Computed values

Crystal  Symmetry  System  Theory  Remark  Result
Sc2MoGa5(100)  I4mm  15.3 Å thick film  r²SCAN  -  density of states within about 0.2 eV of the Fermi level 0.451 states/eV per atom
Mg3Au  P63cm  In substituting for Au, 1 in 6  DFT-LDA  -  density of states within about 0.4 eV of the Fermi level 0.276 states/eV per atom
Mn3Ni  P63/mmc  (0001) surface, 7.8 Å film  r²SCAN  -  density of states within about 0.2 eV of the Fermi level 0.864 states/eV per atom
ScZrZn2  P4/mmm  (110) surface, 9.2 Å film  BLYP  -  density of states within about 0.2 eV of the Fermi level 1.118 states/eV per atom
CuHgO2  C2/m  (010) surface, 4.5 Å film  HSE  -  ionization energy 5.87 eV
Co3Cu(11-20)  R-3m  3.7 Å thick film  r²SCAN  -  work function 4.32 eV
DyCuOSe(101)  P4/nmm  3.5 Å thick film  GGA-PBEsol  not the ground state  net moment 1.22 μB/atom
HfTiWGe6  P2  -  GGA-PBEsol  -  density of states within about 0.4 eV of the Fermi level 0.319 states/eV per atom
Sc3In2Se6(010)  C2/m  5.8 Å thick film  HSEsol  -  work function 5.28 eV
Cs3AuGe4  Pmmn  (100) surface, 10.7 Å film  HSE  -  ionization energy 2.66 eV
LiNi2IO6  R3  neutral Li vacancy, 40-atom cell  HSE  -  theoretical widest gap near the Fermi level 2.014 eV; theoretical gap between filled and empty levels 1.186 eV; net spin moment of the cell 1 μB; largest spin moment on one atom 1.721 μB
SrZnO2  Cmcm  -  HSE06+BSE  -  refractive index at 589 nm with excitons 2.064
ordered Sn1.5Ge2.5C  Imm2  P atom occupying a Ge lattice site (PGe) (next to 2 Ge and 2 Sn), 1 in every 25 substituted  r²SCAN  -  lattice constant a 3.847 Å; lattice constant b 3.916 Å; lattice constant c 28.04 Å; mean distance from the doped site to its 4 nearest neighbours 2.463 Å; change in volume per atom -0.299 %
Cd4AsSe2I  I-4  -  r²SCAN  -  volume 31.2 Å³/atom
W2RuPt(100)  I4/mmm  7.8 Å thick film  DFT-LDA  doubtful  density of states within about 0.2 eV of the Fermi level 0.920 states/eV per atom
Ba2CaPd3O6  Fmmm  Cu atom occupying a Pd lattice site (CuPd) (site 2 of 2), 1 in every 6 substituted  LDA+U  -  net spin moment of the cell 1 μB; largest spin moment on one atom 0.554 μB
V2W3N5  P-6m2  Ti atom occupying a vanadium lattice site (Ti(V)), 1 in every 8 substituted  r2SCAN+D3(BJ)  doubtful: the cells may differ in a second way, such as a distortion that only some of them made, so their differences needn't come from the stated change  substitution energy -1.27 eV
CuGaGe  F-43m  -  PET-MAD-S 1.6 (machine-learned potential)  -  energy of formation 0.02 eV/atom
GdPt2Si2  P4/nmm  (100) surface, 8.3 Å film  MACE-MPA-0 (machine-learned potential)  -  surface energy 1.25 J/m2
Ti13Mo13Si2C24  R3  dopants close together  PET-MAD-S 1.6 (machine-learned potential)  doubtful: the cells may differ in a second way, such as a distortion that only some of them made, so their differences needn't come from the stated change  interaction energy of the pair (negative for attraction) -2.966 eV
CaY2Cu6  P6/mmm  neutral native Cu interstitial (Cu(i)), supercell of 27 atoms  OFR2  -  density of states within about 0.4 eV of the Fermi level 0.584 states/eV per atom
Pd3CuIn2(110)  P4/mmm  6.9 Å thick film  r²SCAN  doubtful  density of states within about 0.2 eV of the Fermi level 0.296 states/eV per atom
ThBrCl  P21/m  S atom occupying a Br lattice site (SBr), 1 in every 8 substituted  r2SCAN+D3(BJ)  -  substitution energy 0.05 eV
Sn2Si5CGe6  P1  neutral Cu interstitial, 28-atom cell  vdW-DF2  doubtful  net spin moment of the cell 0.002 μB; largest spin moment on one atom 0.000 μB